{"compound": "Sn(NMe2)4 adsorbed on Si(100)-(2×1), with one H on each dimer atom", "system": "coverage 0.85 per nm², reacted: split into SnC6H18N3 (on Si) and C2H6N (on Si), 1 Sn-N bond opened", "method": "HSE06-D3//r2SCAN+rVV10", "remark": "not checked against measurements; other products may be lower", "reactive adsorption energy from the gas (negative if exothermic) [eV]": -1.38}
{"compound": "AlMe2(OiPr) adsorbed on amorphous SiO2 with 4.1 OH per nm²", "system": "coverage 0.69 per nm², reacted: split into AlC4H10O (on O) and CH3 (on Si), 1 Al-C bond opened", "method": "r2SCAN+rVV10", "remark": "this method missed its lab check; one small patch, and a learned potential made the glass; counts from the monomer, though the vapour can be largely dimers; the surface is metastable, as it has a lower form; other products may be lower", "reactive adsorption energy from the gas (negative if exothermic) [eV]": -2.31}